Computed values

1. ZrTa3Si8 (space group Amm2): PBE ΔHf -0.36 eV per atom